Calculated properties

| Formula | Symmetry | Method | Remark | Formation energy [eV per atom] | observed |
|---|---|---|---|---|---|
| mercury gallium selenide | P$\bar{4}$2m | r2SCAN meta-GGA | - | -0.59 | - |
| Ge7C | Cm | HSE06 hybrid DFT | - | 0.30 | - |
| K3P | P6/mmm | r2SCAN meta-GGA | - | -0.28 | - |
| L-Mg$_2$NF | - | DFT-LDA | - | -1.97 | - |
| PdAuMg | I4mm | LAK | - | -0.49 | - |
| Cd$_2$MnS$_3$ | P6$_3$mc | r2SCAN+rVV10 | not the ground state | -0.93 | - |
| GaGe | Cm | r2SCAN meta-GGA | - | 0.13 | - |
| Cs$_2$CaCdP$_2$ | P$\bar{4}$m2 | r2SCAN meta-GGA | - | -0.76 | - |
| lead chloride | Fm$\bar{3}$m | DFT-LDA | - | -1.46 | PbCl2 (PbCl2 structure, Pnma): formation enthalpy = -1.242 eV/atom |
| barium pyrophosphate | C2/m | BEEF-vdW | - | -2.78 | - |
| CaPtP | I4$_1$md | TM | - | -1.06 | - |
| Sc$_4$C$_3$ | I$\bar{4}$3d | DFT (PBEsol) | - | -0.56 | - |
| L21 VNi$_2$Sn | - | DFT-LDA | - | -0.16 | - |
| CdAl$_4$As$_4$Se | R3m | DFT-LDA | doubtful: it includes the strain energy of another functional's geometry | -0.50 | - |
| Hg$_4$S$_3$Se | Pmn2$_1$ | PET-MAD-S 1.6 (machine-learned potential) | - | -0.23 | - |
| KLu$_2$NbO$_6$ | C2/m | MACE-MPA-0 (machine-learned potential) | - | -3.18 | - |